Computed values

At the HSE level, Ba2BrN2 (space group C2/c, monoclinic) shows a N(E) within ~0.2 eV of EF of 0.155 states/eV per atom, a VRH shear modulus G of 19.45 GPa, a VRH Young's modulus of 49.37 GPa, a Poisson's ratio (Voigt–Reuss–Hill average) of 0.269, an aggregate compressional wave velocity VP of 3.490 km/s and an aggregate shear-wave velocity VS of 1.961 km/s.
According to GAM, Al3RuTiW (space group Amm2, orthorhombic) has a N(E) within ~0.2 eV of EF of 0.540 states/eV per atom.
At the GGA-PBEsol level, B3N2As (space group P3m1) (at 8 GPa) shows a N(E) within ~0.2 eV of EF of 0.107 states/eV per atom, an intraband plasma frequency ωp (isotropic average) of 4.901 eV, a Drude ħω_p (ab-plane component) of 5.288 eV, an intraband plasma energy for polarisation parallel to the c axis of 4.015 eV, a direction-averaged ρλ of 17.34 10⁻¹⁶ Ω m² and an ab-plane ρ × λ of 15.47 10⁻¹⁶ Ω m².
At the r²SCAN level, HfMoPtTi (space group P4mm, tetragonal) shows a N(E) within ~0.2 eV of EF of 0.670 states/eV per atom and a mean carrier speed at the Fermi energy of 3.762 10⁵ m/s.
According to vdW-DF2, Ta5Mo (space group P4/mmm) has a N(E) within ~0.2 eV of EF of 1.285 states/eV per atom.
At the rVV10 level, Se2Ti (space group P6_3mc, hexagonal) shows a N(E) within ~0.2 eV of EF of 0.356 states/eV per atom.
According to HSE, TiRu3 (space group P63/mmc) has a N(E) within ~0.2 eV of EF of 0.939 states/eV per atom.
According to r²SCAN-L, IrRhSiZn (space group F-43m, cubic) has a N(E) within ~0.2 eV of EF of 0.484 states/eV per atom and a mean carrier speed at the Fermi energy of 3.858 10⁵ m/s.